Simulation summary

GGA-PBEsol predicts that O3-sodium cobalt oxide (+2% (0001) biaxial strain) has a strain energy E_s of 8.211 meV per atom.
GGA-PBEsol predicts that CdZnSe2 (R3m) (+2% biaxial strain in the (0001) plane) has a strain energy E_s of 5.451 meV per atom and a direction-averaged in-plane stress σ_ip (positive for tension) of 1.864 GPa.
GGA-PBEsol predicts that In2Al2As3Sb (R3m) (+2% uniaxial strain along [1-100]) has a strain energy E_s of 2.125 meV per atom and a σ (uniaxial, tension positive) of 1.362 GPa.
r2SCAN+SOC gives Al4NP2Sb (P-4m2) (+0.8% biaxial strain in the (110) plane) a strain energy E_s of 1.179 meV per atom and a direction-averaged in-plane stress σ_ip (positive for tension) of 1.218 GPa.
GGA-PBEsol gives brownmillerite In₂Sr₂O₅ (+1.2% (100) biaxial strain) a strain energy E_s of 2.238 meV per atom and a direction-averaged in-plane stress σ_ip (positive for tension) of 1.923 GPa.
LDA predicts that trigonal IrAgK₂Cl₆ (P-3m1) (+0.5% [1-100] uniaxial strain) has a strain energy E_s of 0.033 meV per atom and a σ (uniaxial, tension positive) of 0.145 GPa.
GGA-PBEsol gives orthorhombic Sr₃BaSbBr₅ (Imm2) (-2.4% (010) biaxial strain) a strain energy E_s of 7.102 meV per atom and a direction-averaged in-plane stress σ_ip (positive for tension) of -1.347 GPa.
LDA gives tetragonal Al₂InYN₄ (I-4) (+4.5% biaxial (001) strain at constant perpendicular cell length) a strain energy E_s of 54.10 meV per atom and a direction-averaged in-plane stress σ_ip (positive for tension) of 13.62 GPa.
r²SCAN gives tetragonal AlGa₂InSb₄ (P-42m) (+1% (001) biaxial strain) a strain energy E_s of 1.538 meV per atom and a direction-averaged in-plane stress σ_ip (positive for tension) of 0.794 GPa.
GGA-PBEsol predicts that 3R-CuYO₂ (shear strain of +4.5% between the [11-20] and [1-100] directions) has a strain energy E_s of 5.753 meV per atom and a τ of 2.709 GPa.
GGA-PBEsol gives orthorhombic Al₂InP₃ (Imm2) (-1.2% (001) biaxial strain) a strain energy E_s of 2.342 meV per atom and a direction-averaged in-plane stress σ_ip (positive for tension) of -1.413 GPa.
GGA-PBEsol gives tetragonal LiCsI₂ (P4/nmm) (+1.5% [001] uniaxial strain) a strain energy E_s of 0.631 meV per atom and a σ (uniaxial, tension positive) of 0.330 GPa.
r²SCAN gives In3Ga4P6As (R3m) (+1.5% biaxial strain in the (0001) plane) a strain energy E_s of 5.123 meV per atom and a direction-averaged in-plane stress σ_ip (positive for tension) of 2.328 GPa.
SevenNet-l3i5 (machine-learned potential) gives orthorhombic rubidium hydrosulfide (Cmcm) (-2% (001) biaxial strain) a strain energy E_s of 1.576 meV per atom and a direction-averaged in-plane stress σ_ip (positive for tension) of -0.460 GPa.
r2SCAN+D4 gives rhombohedral magnesium telluride (R-3m) (-2% [11-20] uniaxial strain) a strain energy E_s of 1.586 meV per atom and a σ (uniaxial, tension positive) of -0.764 GPa.
PET-OMat-S (machine-learned potential) predicts that rhombohedral TlKI₂ (R3m) (+4.5% axial strain along [11-20] at fixed cross-section) has a strain energy E_s of 4.536 meV per atom and a σ (uniaxial, tension positive) of 0.671 GPa.